* RhTeBr [C2/m]: PBEsol+DMFT largest long-lived d-shell local moment in the paramagnetic state 0.000 μ_B, largest instantaneous d-electron local moment 1.136 μ_B
* Al4NiRu3 [#139], Pt(Ni) center, 1 in 4: PBEsol+DMFT largest long-lived d-shell local moment in the paramagnetic state 0.094 μ_B, largest instantaneous d-electron local moment 1.365 μ_B
* Ba2CuF6 [#64]: PBEsol+DMFT largest long-lived d-shell local moment in the paramagnetic state 0.945 μ_B, largest instantaneous d-electron local moment 0.976 μ_B
* TaW6 [I4/mmm], V substituting for W (site 3 of 3), 1 in 30: PBEsol+DMFT largest long-lived d-shell local moment in the paramagnetic state 0.094 μ_B, largest instantaneous d-electron local moment 1.776 μ_B
* OPtS3Ti [#8]: PBEsol+DMFT largest long-lived d-shell local moment in the paramagnetic state 0.065 μ_B, largest instantaneous d-electron local moment 1.410 μ_B, ratio of the quasiparticle effective mass to the band mass 1.035
* CoGa4Sc5(110) [#123], 6.8 Å film: PBEsol+DMFT largest long-lived d-shell local moment in the paramagnetic state 0.617 μ_B, largest instantaneous d-electron local moment 1.545 μ_B, ratio of the quasiparticle effective mass to the band mass 1.113
* HfFeB4 [Cmmm], Ga substituting for B (site 2 of 3), 1 in 16: PBEsol+DMFT largest long-lived d-shell local moment in the paramagnetic state 0.243 μ_B, largest instantaneous d-electron local moment 1.686 μ_B
* Se2Te2TiZr [#10], two-dimensional structure, 1 layer: PBEsol+DMFT largest long-lived d-shell local moment in the paramagnetic state 0.095 μ_B, largest instantaneous d-electron local moment 1.498 μ_B, ratio of the quasiparticle effective mass to the band mass 1.103
* CuGaO8W2 [#15]: PBEsol+DMFT largest long-lived d-shell local moment in the paramagnetic state 0.000 μ_B, largest instantaneous d-electron local moment 0.237 μ_B
* CGaMnV [#164], Zn(Mn) center, 1 in 8: PBEsol+DMFT largest long-lived d-shell local moment in the paramagnetic state 1.628 μ_B, largest instantaneous d-electron local moment 2.390 μ_B
* GaInRu [#63]: PBEsol+DMFT largest long-lived d-shell local moment in the paramagnetic state 0.121 μ_B, largest instantaneous d-electron local moment 1.460 μ_B, ratio of the quasiparticle effective mass to the band mass 1.153
* CrIr7 [Fm-3m]: PBEsol+DMFT largest long-lived d-shell local moment in the paramagnetic state 1.435 μ_B, largest instantaneous d-electron local moment 2.491 μ_B
* Au4Nb(100) [#87], 9.6 Å film: PBEsol+DMFT largest long-lived d-shell local moment in the paramagnetic state 0.650 μ_B, largest instantaneous d-electron local moment 1.925 μ_B, ratio of the quasiparticle effective mass to the band mass 1.287
* delafossite CoO2Pd, C(i)× center, 28-atom cell: PBEsol+DMFT largest long-lived d-shell local moment in the paramagnetic state 0.169 μ_B, largest instantaneous d-electron local moment 1.026 μ_B
* Cd4MnSe4Te [#82], V(Se)× center, 30-atom cell: PBEsol+DMFT largest long-lived d-shell local moment in the paramagnetic state 4.844 μ_B, largest instantaneous d-electron local moment 4.860 μ_B
* CCr2N3W2 [#187], Si(C) center, 1 in 4: PBEsol+DMFT largest long-lived d-shell local moment in the paramagnetic state 0.406 μ_B, largest instantaneous d-electron local moment 1.998 μ_B